At the r2SCAN+rVV10 level, the NaLaAu<sub>2</sub>As<sub>2</sub>(110) surface in Pnnm shows a surface energy γ of 0.91 J/m2.
At the r2SCAN level, the Li<sub>2</sub>Mn<sub>2</sub>GeO<sub>5</sub>(100) surface in P2<sub>1</sub> shows a surface energy γ of 0.92 J/m2.
At the r2SCAN+rVV10 level, the Li<sub>2</sub>HfTeO<sub>6</sub>(01-12) surface in R3 shows a surface energy γ of 1.70 J/m2.
According to r2SCAN+rVV10, the Ag<sub>2</sub>CuAsS<sub>4</sub>(110) surface in I-42m has a surface energy γ of 0.47 J/m2.
According to r2SCAN+U, the (102) surface of CaLaCuFeO5 in P4mm (remark: may be polar) has a surface energy γ of 1.00 J/m2.
At the PBEsol level, the VNiGe(111) surface in Pnma (nonmagnetic calculation) shows a surface energy γ of 2.02 J/m2.
According to r2SCAN, the (001) surface of Li2Fe3Si3 in P4/nmm has a surface energy γ of 0.51 J/m2.
According to r2SCAN, the MnCoB(311) surface in Pmma has a surface energy γ of 2.68 J/m2.